{"compound": "alpha-gallium(III) nitride", "system": "Mg_Ga-O_N complex", "method": "r²SCAN", "binding energy (positive if they attract) (Mg_Ga(-1) + O_N(+1) → Mg_Ga–O_N(0)) [eV]": 0.95}
{"compound": "monoclinic hafnia", "system": "Ba_Hf-Sc_Hf complex", "method": "HSE", "remark": "the host may rearrange around Ba_Hf–Sc_Hf(0); the host may rearrange around Ba_Hf(+1); a lower state of Ba_Hf(+1) may be missing", "binding energy (positive if they attract) (Ba_Hf(+1) + Sc_Hf(-1) → Ba_Hf–Sc_Hf(0)) [eV]": 0.98}
{"compound": "tetragonal germania", "system": "F_O-N_O complex", "method": "PBE0", "binding energy (positive if they attract) (F_O(+1) + N_O(0) → F_O–N_O(+1)) [eV]": 0.17, "binding energy (positive if they attract) (F_O(+1) + N_O(-1) → F_O–N_O(0)) [eV]": 0.72}
{"compound": "zinc-blende gallium(III) arsenide", "system": "Mg_Ga-V_Ga complex", "method": "HSE", "remark": "Mg_Ga–v_Ga(0) can rearrange into a lower defect; the host may rearrange around Mg_Ga–v_Ga(0); Mg_Ga–v_Ga can rearrange into a lower defect; v_Ga can rearrange into a lower defect", "binding energy (positive if they attract) (Fermi level at the valence band's top) [eV]": 0.91, "binding energy (positive if they attract) (between neutral defects) [eV]": 0.91}
{"compound": "monoclinic ZrO2", "space_group": "P21/c", "system": "Mg on Zr's site next to Y on Zr's site", "method": "HSE", "binding energy (positive if they attract) (Fermi level at mid-gap) [eV]": -0.25, "binding energy (positive if they attract) (Fermi level at the conduction band's bottom) [eV]": -0.25, "binding energy (positive if they attract) (between neutral defects) [eV]": 0.82}
{"compound": "beta-silicon nitride", "space_group": "P6₃/m", "system": "Al_Si-Mg_Si complex", "method": "r²SCAN", "binding energy (positive if they attract) (Al_Si(0) + Mg_Si(-1) → Al_Si–Mg_Si(-1)) [eV]": 0.11, "binding energy (positive if they attract) (Al_Si(-1) + Mg_Si(-1) → Al_Si–Mg_Si(-2)) [eV]": -0.36, "binding energy (positive if they attract) (Al_Si(-1) + Mg_Si(-2) → Al_Si–Mg_Si(-3)) [eV]": -1.44}
{"compound": "cubic boron nitride", "system": "Si_B-V_B complex", "method": "HSE", "remark": "v_B(-3) may not be converged", "binding energy (positive if they attract) (Fermi level at the conduction band's bottom) [eV]": 2.50}
{"compound": "4H-silicon carbide", "system": "Be_Si-Sc_Si complex", "method": "HSE", "remark": "Be_Si–Sc_Si can rearrange into a lower defect", "binding energy (positive if they attract) (Be_Si(0) + Sc_Si(0) → Be_Si–Sc_Si(0)) [eV]": 1.00, "binding energy (positive if they attract) (Be_Si(-1) + Sc_Si(0) → Be_Si–Sc_Si(-1)) [eV]": 0.92, "binding energy (positive if they attract) (Be_Si(-1) + Sc_Si(-1) → Be_Si–Sc_Si(-2)) [eV]": 0.11, "binding energy (positive if they attract) (Be_Si(-2) + Sc_Si(-1) → Be_Si–Sc_Si(-3)) [eV]": -0.81}
{"compound": "monoclinic gallium(III) oxide", "system": "Ge_Ga-Sn_Ga complex", "method": "HSE", "binding energy (positive if they attract) (Fermi level at the host's own trapped hole's level) [eV]": -0.37, "binding energy (positive if they attract) (Fermi level at mid-gap) [eV]": -0.36, "binding energy (positive if they attract) (Fermi level at the conduction band's bottom) [eV]": -0.37, "binding energy (positive if they attract) (between neutral defects) [eV]": -0.37}
{"compound": "α-aluminum oxide", "space_group": "R3̄c", "system": "N_O-Si_Al complex", "method": "r²SCAN", "remark": "N_O–Si_Al(+4) may not be converged", "binding energy (positive if they attract) (N_O(+3) + Si_Al(+1) → N_O–Si_Al(+4)) [eV]": -1.03}
{"compound": "HZO (HfZrO₄)", "space_group": "Pc", "system": "Sc_Hf-Sr_Hf complex, ordered alloy", "method": "HSE", "binding energy (positive if they attract) (Fermi level at mid-gap) [eV]": -0.26, "binding energy (positive if they attract) (Fermi level at the conduction band's bottom) [eV]": -0.26, "binding energy (positive if they attract) (between neutral defects) [eV]": 0.71}
{"compound": "ZB indium(III) phosphide", "system": "P_In-Zn_In complex", "method": "HSE", "binding energy (positive if they attract) (Fermi level at the valence band's top) [eV]": 0.57, "binding energy (positive if they attract) (Fermi level at mid-gap) [eV]": 0.57, "binding energy (positive if they attract) (Fermi level at the conduction band's bottom) [eV]": 0.08, "binding energy (positive if they attract) (between neutral defects) [eV]": 1.42}
{"compound": "diamond (carbon)", "system": "Al_C-S_C complex", "method": "r²SCAN", "binding energy (positive if they attract) (Al_C(-1) + S_C(+2) → Al_C–S_C(+1)) [eV]": 2.53, "binding energy (positive if they attract) (Al_C(-1) + S_C(+1) → Al_C–S_C(0)) [eV]": 1.01, "binding energy (positive if they attract) (Al_C(-1) + S_C(0) → Al_C–S_C(-1)) [eV]": 0.33}
{"compound": "quartz (silicon dioxide)", "space_group": "P3₂21", "system": "P_Si-Hᵢ complex", "method": "HSE", "remark": "P_Si–H_i(+2) is lower with its parts further apart", "binding energy (positive if they attract) (P_Si(+1) + H_i(+1) → P_Si–H_i(+2)) [eV]": -1.70}
{"compound": "2H-tungsten diselenide", "space_group": "P6₃/mmc", "system": "Mo_W-Hᵢ complex", "method": "HSE", "binding energy (positive if they attract) (Fermi level at the valence band's top) [eV]": 0.00, "binding energy (positive if they attract) (Fermi level at mid-gap) [eV]": 0.00, "binding energy (positive if they attract) (Fermi level at the conduction band's bottom) [eV]": 0.25, "binding energy (positive if they attract) (between neutral defects) [eV]": 0.25}
{"compound": "diamond cubic silicon", "system": "N_Si-Hᵢ complex", "method": "HSE", "binding energy (positive if they attract) (N_Si(-1) + H_i(+1) → N_Si–H_i(0)) [eV]": 2.42}
{"compound": "zinc-blende CdTe", "space_group": "F-43m", "system": "Na on Cd's site next to P on Te's site", "method": "HSE", "remark": "the host may rearrange around Na_Cd–P_Te(0); a lower state of Na_Cd–P_Te(0) may be missing", "binding energy (positive if they attract) (between neutral defects) [eV]": 0.99}
{"compound": "cubic Y2O3", "space_group": "Ia-3", "system": "Al on Y's site next to Ge on Y's site", "method": "HSE", "binding energy (positive if they attract) (Fermi level at mid-gap) [eV]": 0.56, "binding energy (positive if they attract) (between neutral defects) [eV]": 0.67}
{"compound": "hexagonal La2O3", "space_group": "P-3m1", "system": "N on O's site next to Sr on La's site", "method": "r²SCAN", "remark": "N_O(+4) may not be converged", "binding energy (positive if they attract) (N_O(+4) + Sr_La(-1) → N_O–Sr_La(+3)) [eV]": 0.88}
{"compound": "zinc-blende gallium(III) phosphide", "space_group": "F4̄3m", "system": "S_P-V_P complex", "method": "HSE", "remark": "S_P–v_P can rearrange into a lower defect; v_P can rearrange into a lower defect", "binding energy (positive if they attract) (Fermi level at the valence band's top) [eV]": -0.47}
{"compound": "2H-molybdenum disulphide", "system": "Cl_S-Re_Mo complex", "method": "r²SCAN", "remark": "the donor level of Re_Mo is probably too deep", "binding energy (positive if they attract) (Cl_S(+1) + Re_Mo(+1) → Cl_S–Re_Mo(+2)) [eV]": -0.68, "binding energy (positive if they attract) (Cl_S(0) + Re_Mo(+1) → Cl_S–Re_Mo(+1)) [eV]": 0.08, "binding energy (positive if they attract) (Cl_S(0) + Re_Mo(0) → Cl_S–Re_Mo(0)) [eV]": 0.50}
{"compound": "diamond-cubic Ge", "space_group": "Fd-3m", "system": "As on Ge's site next to P on Ge's site", "method": "r²SCAN", "binding energy (positive if they attract) (As_Ge(+1) + P_Ge(+1) → As_Ge–P_Ge(+2)) [eV]": -0.58}
{"compound": "InGaZnO4", "space_group": "P2/m", "system": "Zn on Ga's site next to a vacancy of In, an ordered alloy", "method": "PBE0", "remark": "the host may rearrange around Zn_Ga–v_In(-1); Zn_Ga–v_In can rearrange into a lower defect; the host may rearrange around v_In(0)", "binding energy (positive if they attract) (Zn_Ga(-1) + v_In(0) → Zn_Ga–v_In(-1)) [eV]": 0.31}